Crystal; Space group; System; Method; Remark; Result
gas-phase dissociative electron attachment e⁻ + RhCp(C2Me2)(CO) → RhCp(C2Me2)⁻ + CO; -; C2Me2: 2-butyne; ωB97M-V//ωB97X-D3(BJ); "not checked against measurements; far from the other functionals"; 0 K thermochemical threshold energy 0.45 eV
the gas-phase reaction CoO → Co + O; -; -; RPBE//PBE0-D3(BJ); not checked against measurements; ΔH_rxn at 298 K 450.4 kJ/mol
gas-phase dissociative electron attachment e⁻ + PHMe2 → PMe2⁻ + H; -; -; r2SCAN-D4//ωB97X-D3(BJ); not checked against measurements; 0 K thermochemical threshold energy 2.76 eV
the gas-phase ion-pair formation e⁻ + AcOnBu → CH3C(O)OCH2⁻ + nPr⁺ (rearranged) + e⁻; -; parent molecule: butyl acetate; PBE0-D3(BJ)//ωB97X-D3(BJ); not checked against measurements; 0 K thermochemical threshold energy 10.41 eV
the gas-phase dissociation YH⁻ → Y + H⁻; -; -; ωB97M-V//ωB97X-D3(BJ); "not checked against measurements; an atom's spin-orbit lowering may be too small"; 0 K dissociation energy 2.23 eV
Si2N2O; Cmc21; C on N's site next to interstitial H, charge -1, spin 1/2, about C1 symmetry, nucleus: Si with 1 O at 1.63 Å, 2 N at 1.73 to 1.75 Å and 1 C at 1.77 Å, 2.65 Å from the atom with the most spin; PBEsol on HSE06 geometries; this charge is never the stable one; Voronoi spin population of the atom 0.029 electrons
two-atom system of uncharged Mg and V in free space; -; lowest state found, impact parameter b = 0, vs. E_cm; scalar-relativistic Hartree-Fock; not checked against measurements; "r_min(E = 1000 eV) 0.4213 Å; r_min(E = 3000 eV) 0.2683 Å"
gas-phase reaction RhF3 + NH3 → RhF2(NH2) + HF; -; -; ωB97M-V; -; "transition-state imaginary wavenumber (magnitude) 379 1/cm; r‡(N···H), breaking 1.402 Å; r‡(Rh···F), breaking 2.264 Å; transition-state F-H bond length (bond being formed) 1.068 Å; transition-state Rh-N bond length (bond being formed) 1.962 Å"
the transition state for diffusion of N into the Ir(100) surface; -; 1.7 N atoms/nm², between its most stable site on the surface and that up to 2.15 Å deep; rev-vdW-DF2; the real surface reconstructs, unlike this one; "z(N) − z(top atoms of clean surface) -0.30 Å; d_min(N–Ir) 1.94 Å; q_Bader(N) -0.79 e"
c-Si; -; (In_Si + Li_i) complex, charge 0, atom: Si with 3 Si at 2.32 to 2.33 Å and 1 In at 2.46 Å, 2.5 Å from the defect; r2SCAN ΔSCF; "such values missed their lab check; one k-point can split like atoms by about 0.3 eV; the frozen core may make Si's shifts 10 to 20% too large"; "Si 2p core-level shift relative to the perfect crystal -0.45 eV; initial-state term of ΔE_B(Si 2p) (defective minus perfect crystal) -0.40 eV; final-state term of the Si 2p CLS (referenced to the defect-free bulk) -0.05 eV"
rutile GeO2; P42/mnm; Ru_i; r2SCAN; -; "Bader charge of the Ru atom in charge state +4 1.78 e; Bader charge of the Ru atom in charge state +3 1.44 e; Bader charge of the Ru atom in charge state +2 1.09 e"
reaction Ti(C6H6)2(g) + 3 Al(C2H5)3(g) → Al3Ti(s) + 2 C6H6(g) + 9 C2H4(g) + 9/2 H2(g); -; -; ωB97M-V with measured sublimation enthalpies and rev-vdW-DF2's formation energy of the solid; this method missed its lab check; ΔH(298 K) of reaction 5.22 eV
wurtzite GaN; -; Mo_i, N↑ − N↓ equivalent to 0 μB at q = +4 and 1 μB at q = +3, higher-lying local minimum at q = +3; HSE06; such values missed their lab check; "Franck–Condon energy E_FC in final charge state +4, from the ground-state geometry of initial charge state +3 0.90 eV; Huang-Rhys parameter for charge state +4, from the relaxed geometry of charge state +3 29; effective mode energy in charge state +4, one-dimensional +4/+3 configuration coordinate 28 meV; Franck–Condon energy E_FC in final charge state +3, from the ground-state geometry of initial charge state +4 0.99 eV; Huang-Rhys parameter for charge state +3, from the relaxed geometry of charge state +4 33; effective mode energy in charge state +3, one-dimensional +4/+3 configuration coordinate 27 meV"
an isolated pair of neutral Be and Zn atoms; -; lowest electronic state found, relative to the separate atoms; scalar-relativistic CCSD(T); not checked against measurements; "pair interaction energy at an interatomic distance of 0.8 Å 56.13 eV; pair interaction energy at an interatomic distance of 0.9 Å 36.54 eV; pair interaction energy at an interatomic distance of 1 Å 25.01 eV; pair interaction energy at an interatomic distance of 1.1 Å 17.76 eV; pair interaction energy at an interatomic distance of 1.2 Å 12.76 eV; pair interaction energy at an interatomic distance of 1.3 Å 9.274 eV"
one Fe atom on free-standing monolayer 1H-WS2 with one S vacancy in the upper face; -; where it lands from below; r2SCAN+rVV10; this method missed its lab check; out-of-plane position relative to the sheet center plane -2.81 Å
bimolecular gas-phase exchange SiCl(CH3)3 + AlCl3 → SiCl2(CH3)2 + Al(CH3)Cl2; -; -; r2SCAN-D4//ωB97X-D3(BJ); not checked against measurements; singlet TS enthalpy relative to isolated reactants (T = 298 K) 123.1 kJ/mol
rhombohedral YOF; R-3m; Si on F's site; r2SCAN with HSE06 band edges; the host's gap may be too narrow; "(0/-) level relative to the valence band maximum 5.06 eV; (0/-) level's depth below the conduction band minimum 1.58 eV"
cubic RuAl; Pm-3m; cobalt on a ruthenium site at an antiphase domain boundary lying on (110), fault vector 1/2[1-11], slid laterally off the ideal configuration; RPBE on r2SCAN geometries; "not checked against measurements; the guest's magnetic state differs between sites; this method finds another magnetic state"; "ΔE_seg (site adjacent to the fault plane, nearest position, negative = segregation favored) 0.234 eV; segregation energy at the lowest-energy site near the fault (negative = bound) -0.018 eV"
TiO2 (anatase, 12 f.u.) with 2 of the Ti sites occupied by Sc and 1 of the O sites vacant; -; lowest-energy arrangement identified, zero stress, space group P1, ideal anatase setting with a ≤ b, monodomain, clamped (constant-strain) response at 0 K; PBEsol; "the same calculation in r2SCAN+rVV10 missed its lab check; the cell is polar, so this may be a frozen ferroelectric's response"; "min. principal dielectric constant (static) 21.5; second-largest eigenvalue of the total (electronic + ionic) dielectric tensor 40.9; maximum static dielectric eigenvalue ε_max 44.8"
w-Al0.75Sc0.25N:Ga with Ga at 16.7% of cation sites; -; (0001)-oriented film at -1% biaxial strain, single Al28Sc12Ga8N48 special quasirandom structure, lowest unconstrained polarization-switching path found for 48 formula units; r2SCAN+rVV10; -; "cell volume per cation at the saddle point 22.96 Å³; ratio of lattice constants c/a at the transition state 1.625; calculated band gap E_g (at the transition state) 3.39 eV"
low quartz (SiO2); -; (C_Si + V_Si) complex, charge -3, spin 1/2, about C1 symmetry, nucleus: Si with 4 O at 1.60 to 1.64 Å, 1.6 Å from the atom with the most spin; HSE06; HSE06, which gave the structure, may spread the hole too far; "Voronoi spin population of the atom 0.005 electrons; spin-up minus spin-down s occupation in the atom's PAW sphere -0.004 electrons; local p-channel spin population (PAW-sphere projection) -0.003 electrons; d-orbital spin population in the atom's PAW sphere 0.008 electrons"
gas-phase dissociative ionization e⁻ + SbCl2(OMe) → SbCl2⁺ + OCH3 + 2 e⁻; -; -; r2SCAN-D4//ωB97X-D3(BJ); not checked against measurements; 0 K thermochemical threshold energy 11.26 eV
the gas-phase dissociative electron attachment e⁻ + BCl3 → BCl2 + Cl⁻; -; -; r2SCAN-D4//ωB97X-D3(BJ); not checked against measurements; 0 K thermochemical threshold energy 1.37 eV
hydroxylated cubic bixbyite In2O3(111) (initial bridging OH density 3.4 nm⁻²) at an adsorbed HF coverage of 4.5 nm⁻²; -; removal of one surface atom as InF3(g), in-plane supercell area: 1.78 nm2; RPBE//r2SCAN+rVV10; "not checked against measurements; a rebuilt layer, which a real surface needn't reach; an upper bound"; lowest-energy removal cost among the sites examined, any ligands taken off the surface 3.21 eV